DFT results

Compound & Symmetry & Functional & Remark & Formation energy referenced to the P-4m2 phases of In2PAs and Al2PAs [meV per atom] \\
\hline
InAl3P2As2 & No. 42 & PBE+D3(BJ) & doubtful: it includes the strain energy of another functional's geometry & 3.169 \\